the reaction H2* → 2 H* on Ir(211) precovered with 2.2 (Cp) per nm², 1.82 nm² cell
functional: harmonic transition-state theory on RPBE//rev-vdW-DF2
remark: it may split as it lands; the saddle is mainly another motion than the bond's breaking
log10(k1/s⁻¹), forward step, T = 200 °C: 9.9
log10(k1/s⁻¹), forward step, T = 300 °C: 10.3
log10(k1/s⁻¹), forward step, T = 400 °C: 10.5